First-principles data

crystal	symmetry	case	method	remark	result
AlMe2Cl adsorbed on Si(111), with one CH3 on each top Si atom	-	molecular adsorption, coverage 0.87 nm⁻²	r2SCAN+rVV10	-	shortest nonbonded distance from adsorbate Al to surface C 2.87 Å; largest change in Al-Cl bond length on adsorption 0.016 Å
gas-phase dissociation HiPr-amd → (CH3)2CHNHC(CH3)NC(CH3)2 + H	-	parent molecule: N,N'-diisopropylacetamidine	ωB97M-V//ωB97X-D3(BJ)	not checked against measurements	bond dissociation energy at 0 K 3.71 eV
the reaction Ru(Me-amd)2(CO)2* → Ru(Me-amd)2(CO)* + CO* on Ru(0001) precovered with 10.1 H per nm²	-	1.59 nm² cell, Me-amd: N,N'-dimethylacetamidinate	RPBE//rev-vdW-DF2	the search may have missed a lower arrangement of the layer; it binds differently on the clean surface	energy of the transition state less that on the clean surface, both relative to the gas 0.48 eV
formation of cyclo[CCCHCHCHCHCHCH]* and H* from cyclo[CCCH$_{2}$CHCHCHCHCH]* on the Si termination of IrSi(011) (lattice constants b < a < c)	-	-	harmonic transition-state theory on optB88-vdW//rev-vdW-DF2	the same calculation in rev-vdW-DF2 missed its lab check on barriers; the barrier may be far too high, as the path may not begin at the reactant's lowest pose	log10 of the forward rate constant in s⁻¹ (200 °C) -1.9; log10 of the forward rate constant in s⁻¹ (300 °C) 0.9; log10 of the forward rate constant in s⁻¹ (400 °C) 2.8; log10 of the backward rate constant in s⁻¹ (300 °C, per site at unit coverages) 6.4
gaseous InMe2(NSi2H6)	-	NSi2H6: disilylamido	PBE0-D3(BJ)	-	In-C distance (centre to ligand) 2.140 Å; In-N distance (centre to ligand) 2.094 Å; intrinsic atomic orbital charge on the central In 1.04 e; Bader charge on the central In 1.34 e
monoclinic ZrO2	P21/c	Ca on Zr's site, net spin 1 μB at charge -1 and 0 μB at charge -2	HISS	one charge is never the lowest (negative U); this method missed its lab check	transition level above valence band (-1/-2) 1.45 eV; transition level below conduction band (-1/-2) 4.69 eV
breakup of surface-bound HCHO into surface-bound HCO and H fragments on (021)-oriented, Si-terminated C49 TiSi$_{2}$ (crystal axes chosen so that a < c < b)	-	-	r2SCAN+rVV10//rev-vdW-DF2	the same calculation in rev-vdW-DF2 missed its lab check	energy of the transition state relative to the gas-phase reactant -0.89 eV
gas-phase reaction ScCp2(NEtMe) → ScCp2 + NEtMe	-	-	ωB97M-V//PBE0-D3(BJ)	not checked against measurements; unsure, as CCSD(T) disagrees	bond dissociation enthalpy at 298 K 306.0 kJ/mol; Gibbs energy of reaction at 298 K and 1 bar 241 kJ/mol; Gibbs energy of reaction at 500 K and 1 bar 197 kJ/mol; Gibbs energy of reaction at 700 K and 1 bar 156 kJ/mol
InGaZnO$_{4}$ with an amorphous structure	-	O atom (neighbours Ga at 1.95 Å (which has 3 O), Ga at 1.96 Å (5 O), In at 2.06 Å (4 O); 2.37 Å from the defect) at an O vacancy (charge 0; the missing O was bonded to 2 In, 1 Ga and 1 Zn; nearest metals Ga at 1.4 Å, In at 2.0 Å, Zn at 2.5 Å, In at 2.7 Å and Zn at 3.2 Å)	LAK ΔSCF on r2SCAN geometries	not checked against measurements; a learned potential made the glass	core-level O 1s binding-energy shift (relative to its element's mean in the defect-free film) -0.20 eV
the aqueous cleavage of the Si-N bond of Si(NH2)3-N(CH3)SiH3 (a cluster model of SiCN) by HF	-	3 further explicit waters, etchant at 1 mol/L, an alternative to the lowest path found, associative path	LC-ωPBE-D3(BJ)/SMD//B3LYP-D4	this method missed its lab check; ωB97M-V's Si-N barriers are far below those from measured etch rates	Gibbs energy barrier at 25 °C (largest rise from the reactants or any minimum reached first) 56.5 kJ/mol
surface decomposition of Al(CH$_{3}$)I$_{2}$* to Al(CH$_{3}$)I* + I* on the Al termination of Al$_{3}$Ti(110)	-	-	harmonic transition-state theory on r2SCAN+rVV10//rev-vdW-DF2	the same calculation in rev-vdW-DF2 missed its lab check on barriers	log10 of the forward rate constant in s⁻¹ (200 °C) 11.9; log10 of the forward rate constant in s⁻¹ (300 °C) 12.0; log10 of the forward rate constant in s⁻¹ (400 °C) 12.0; log10 of the backward rate constant in s⁻¹ (300 °C, per site at unit coverages) 11.9; log10 of the reaction probability per collision from the gas (300 °C) 0.0
adsorbed COOH on Al-terminated RuAl(100)	-	-	optB88-vdW//rev-vdW-DF2	the same calculation in rev-vdW-DF2 missed its lab check	formation energy (against H2O(g), CH4(g) and H2(g)) 0.66 eV
gas-phase reaction AlH2(NHtBu) → AlH + tBuNH2	-	-	CCSD(T)//PBE0-D3(BJ)	not checked against measurements	reaction enthalpy at 298 K 209.8 kJ/mol
zinc blende AlN with Zn on 33.3% of the cation sites and Ta on 16.7% of the cation sites	-	stress-free, one quasi-random Al24Zn16Ta8N48 cell	DFT-PBEsol	not checked against measurements	lattice constant a 4.516 Å
clean TiC(100) surface with an adsorbed W_3 cluster	-	minimum-energy configuration found, non-reacted with the surface	r2SCAN+rVV10	this method missed its lab check; rests on an intact structure that is metastable against reacting with the surface	binding energy per atom against isolated adatoms (positive if bound) 0.62 eV; energy to detach one atom as an isolated adatom 1.61 eV; energy per atom relative to the bulk metal 2.70 eV; binding energy per atom against free atoms (positive if bound) 5.65 eV
CuS$_{2}$	No. 58	(110) single crystal, transport along [001], fully diffuse surface scattering (p = 0)	r2SCAN + a Boltzmann size-effect model	not checked against measurements; its bulk resistivity comes from a calculation that missed its lab check	thin-film resistivity at 295 K (5 nm thick) 38.4 μΩ cm; thin-film resistivity at 295 K (10 nm thick) 31.1 μΩ cm; thin-film resistivity at 295 K (20 nm thick) 27.4 μΩ cm